Calculated properties

At the DFT-r2SCAN level, monoclinic Ta2Mo9 (No. 12) shows a real part of the relative permittivity at 633 nm of -1.4 and an imaginary permittivity ε″ at 633 nm of 30.
At the DFT-r2SCAN level, tetragonal Sc5Ir4Cu (No. 123) shows a real part of the relative permittivity at 633 nm of -9.1 and an imaginary permittivity ε″ at 633 nm of 12.
According to DFT-r2SCAN, orthorhombic FeIrPt2 (No. 65) has a real part of the relative permittivity at 633 nm of -12 and an imaginary permittivity ε″ at 633 nm of 30.
According to DFT-r2SCAN, Sc2GaAl3 (Pmm2) has a real part of the relative permittivity at 633 nm of 0.16 and an imaginary permittivity ε″ at 633 nm of 20.
At the DFT-r2SCAN level, rhombohedral Sr2LaZn9 (No. 166) shows a real part of the relative permittivity at 633 nm of -15 and an imaginary permittivity ε″ at 633 nm of 15.
At the DFT-r2SCAN level, tetragonal Nb5RuPt4 (No. 123) shows a real part of the relative permittivity at 633 nm of -6.4 and an imaginary permittivity ε″ at 633 nm of 34.
According to DFT-r2SCAN, rhombohedral LaPdCuGa (No. 160) has a real part of the relative permittivity at 633 nm of -5.7 and an imaginary permittivity ε″ at 633 nm of 11.
At the DFT-r2SCAN level, cubic V7Ge (No. 200) shows a real part of the relative permittivity at 633 nm of -3.3 and an imaginary permittivity ε″ at 633 nm of 32.
According to DFT-r2SCAN, monoclinic Ca2Ir2ZnGa3 (No. 8) has a real part of the relative permittivity at 633 nm of -9.9 and an imaginary permittivity ε″ at 633 nm of 14.
According to DFT-r2SCAN, rhombohedral Sc8SiAs3Te4 (No. 166) has a real part of the relative permittivity at 633 nm of 6.5 and an imaginary permittivity ε″ at 633 nm of 11.
According to DFT-r2SCAN, monoclinic ordered Hf0.25Zr0.75Pd (No. 6) has a real part of the relative permittivity at 633 nm of -2.3 and an imaginary permittivity ε″ at 633 nm of 20.
According to DFT-r2SCAN, Mg2GaSn2 (Cmc21) has a real part of the relative permittivity at 633 nm of -32 and an imaginary permittivity ε″ at 633 nm of 32.
At the DFT-r2SCAN level, Y3Ag2Zn2 (C2/m) shows a real part of the relative permittivity at 633 nm of -2.3 and an imaginary permittivity ε″ at 633 nm of 15.
According to DFT-r2SCAN, orthorhombic ScNi6Cu6 (No. 71) has a real part of the relative permittivity at 633 nm of -7.5 and an imaginary permittivity ε″ at 633 nm of 19.
According to DFT-r2SCAN, orthorhombic MgPd2P (No. 62) has a real part of the relative permittivity at 633 nm of 3.5 and an imaginary permittivity ε″ at 633 nm of 16.
According to DFT-r2SCAN, BaAu3Al2 (Cmcm) has a real part of the relative permittivity at 633 nm of -2.3 and an imaginary permittivity ε″ at 633 nm of 16.
At the DFT-r2SCAN level, rhombohedral Cr3N2 (No. 167) shows a real part of the relative permittivity at 633 nm of 2.9 and an imaginary permittivity ε″ at 633 nm of 23.
According to DFT-r2SCAN, tetragonal HfCo2Cu (No. 123) has a real part of the relative permittivity at 633 nm of 12 and an imaginary permittivity ε″ at 633 nm of 41.
At the DFT-r2SCAN level, monoclinic Y2TaC2 (No. 15) shows a real part of the relative permittivity at 633 nm of 2.8 and an imaginary permittivity ε″ at 633 nm of 8.9.
At the DFT-r2SCAN level, monoclinic La2Co2SnGeC (No. 8) shows a real part of the relative permittivity at 633 nm of 3.0 and an imaginary permittivity ε″ at 633 nm of 17.
According to DFT-r2SCAN, tetragonal NiRh3 (No. 123) has a real part of the relative permittivity at 633 nm of -31 and an imaginary permittivity ε″ at 633 nm of 31.
According to DFT-r2SCAN, orthorhombic Ti3Nb3Si4 (No. 38) has a real part of the relative permittivity at 633 nm of 1.5 and an imaginary permittivity ε″ at 633 nm of 20.
At the DFT-r2SCAN level, orthorhombic LaMgGa3 (No. 63) shows a real part of the relative permittivity at 633 nm of 2.1 and an imaginary permittivity ε″ at 633 nm of 19.
According to r²SCAN+rVV10, monoclinic Mg2In3Bi4 (No. 12) has a real part of the relative permittivity at 633 nm of -14 and an imaginary permittivity ε″ at 633 nm of 38.